Crystal  Symmetry  System  Theory  ΔEf [eV]
SnIn5Y2  Pbam, #55  neutral In_{Sn}, 32-atom cell, from the pure elements  r2SCAN meta-GGA  -0.09